Computed values

crystal & symmetry & theory & shear modulus G [GPa] & Young's modulus [GPa] \\
\hline
BeGeN2 & Pna21 & r2SCAN+U & 157 & 377 \\
AlCr₃B₄ & Pmmm, No. 47 & r²SCAN & 194 & 451 \\
Cu(BF4)F & C2/c & r²SCAN & 12 & 31 \\
Ti₁₂Cu₉Er₂O₃₆ & P-3, No. 147 & r2SCAN+U & 116 & 298 \\
Ga₂Fe₅Si & R-3m, No. 166 & GGA-PBEsol & 105 & 268 \\
Sr3DyRhO6 & R-3c & r2SCAN+rVV10 & 69 & 174 \\
Tl₂S₅ & P2₁2₁2₁, No. 19 & r2SCAN+rVV10 & 8 & 21 \\
PdBiS & P2₁3, No. 198 & r²SCAN & 33 & 88 \\
Hf₄AlN₃ & P6₃/mmc, No. 194 & GGA-PBEsol & 132 & 327 \\
Al₃AuNb₂ & P4/mmm, No. 123 & r²SCAN & 52 & 141 \\
AgTa3O8 & P21/c & r²SCAN & 53 & 142 \\
CrCaF₆ & R-3, No. 148 & r2SCAN+U & 16 & 33 \\
CrLiPO₄ & P2₁/m, No. 11 & r2SCAN+U & 46 & 117 \\
Hf₂AcN₃ & P-3m1, No. 164 & r²SCAN & 142 & 340 \\
Bi₃Sr₇O₂ & I4/mmm, No. 139 & r2SCAN+rVV10 & 22 & 55 \\
Mn3Al2Ge3O12 & Ia-3d & r2SCAN+U & 82 & 209 \\